Simulation summary

r2SCAN predicts that an O vacancy near the interface of monoclinic HfO2(001) on amorphous SiO2 (0.6 Å into the amorphous SiO2 from interface 2, at a site bonded to 1 Hf + 1 Si) (remark: one site in one model; shallow levels aren't counted) has a favoured charge state with the Fermi level at the valence band edge of monoclinic HfO2 of 2 e and a thermodynamically stable charge q with EF at EC of monoclinic HfO2 of -1 e.